First-principles data

When monoclinic Ge2BrCl3 [C2/m] is calculated with r2SCAN+rVV10 shifted to the HSE06 gap, the photon energy hν at the 1 per micron onset of direct absorption is 3.69 eV, the calculated optical absorption onset relative to E_g is 0.26 eV, the photon energy hν at the 10 per micron onset of direct absorption is 4.46 eV, the 589 nm absorption coefficient due to k-conserving transitions is 0.00 per μm and the ideal solar cell efficiency for a 0.5 μm thick absorber with direct absorption only is 0.6 %.